Simulation summary

CuGeAsS (R3m), temperature: 300, bands: hse06, doping: 20 / Boltzmann transport at a constant relaxation time (r²SCAN's bands fitted to HSE06's, with spin-orbit coupling) / S (n-type, 10²⁰ cm⁻³, 300 K, constant τ): -84 μV/K / electron m*_cond at n = 10²⁰ cm⁻³ and 300 K: 0.21 m0 / Fermi surface complexity factor at room temperature for an electron concentration of 10²⁰ cm⁻³: 5.4 / power factor S²σ at optimal electron doping at room temperature for a relaxation time of 10 fs: 9.2 μW/(cm K²) / doping-optimised n-type power factor along the most favourable axis at room temperature for a 10 fs scattering time: 10.0 μW/(cm K²) / n-type power factor anisotropy at room temperature (best-axis peak over worst-axis value at the same doping): 1.4
K₂Mo₃Se₁₈ (P2₁) / r2SCAN meta-GGA / incompressibility: 16 GPa
Mg₂HgSe₃ (Cc) / HSE06 hybrid DFT / theoretical lowest direct bandgap: 2.15 eV / theoretical energy gap including spin-orbit interaction: 2.04 eV / calculated density: 4.92 g/cc / energy above the lowest-energy combination of other phases: 10 meV atom⁻¹
Sc₆Rh₂Sn (Immm), (110) surface / r2SCAN meta-GGA / work function Φ: 3.78 eV
Tl₄PbTe₃ (I4/mcm) / r²SCAN+rVV10 / rigidity modulus: 18 GPa / E: 46 GPa
calcite-type aluminum orthoborate (R-3c) / r2SCAN meta-GGA / calculated density: 3.60 g/cc / energy above the lowest-energy combination of other phases: 2 meV atom⁻¹ / cohesive energy (E_coh): 6.62 eV atom⁻¹
Ta2N (P42/mnm), (310) surface / r2SCAN meta-GGA / work function Φ: 4.36 eV
HfSn₂Se₄ (R-3m) / r²SCAN+rVV10 / net spin moment: 0.00 Bohr magnetons per atom
CaMg7Ni16O32 (I-42m) / r²SCAN+U / largest site-resolved magnetic moment: 0.99 μ_B / net magnetization: 0.33 T / magnetic energy difference ΔE = E_other − EFM (lowest-energy other order): 4 meV per magnetic atom
Rb₂Pb₂Te₃ (I2₁3) / r²SCAN+rVV10 / calculated density: 5.97 g/cc / energy above the lowest-energy combination of other phases: 26 meV atom⁻¹ / cohesive energy (E_coh): 2.98 eV atom⁻¹
Ta₆Cr₃Co₃C₂ (Imm2) / r2SCAN meta-GGA / incompressibility: 223 GPa
MnRhSi (Pnma) / r2SCAN meta-GGA / mean formation energy of a set of vacancies: 1.91 eV
ordered CdSn₀.₅Ge₀.₅As₂ (I-4), lithium in an interstitial position / the study of a defect (r²SCAN+rVV10, against HSE06's band edges) / ΔEf of the defect at midgap under optimal growth conditions for its formation: 0.27 eV / formation energy of the interstitial with the Fermi level at midgap, referenced to the pure element: -1.03 eV
CoSb2-type iridium pernitride, (001) surface / r2SCAN meta-GGA / surface formation energy: 1.78 J m-2
In₄Sn₃O₁₂ (P-1), (112) surface / r2SCAN meta-GGA / surface formation energy: 0.95 J m-2
Ag2(NO3)I (P212121) / HSE06 hybrid DFT / theoretical lowest direct bandgap: 2.89 eV / theoretical energy gap including spin-orbit interaction: 2.70 eV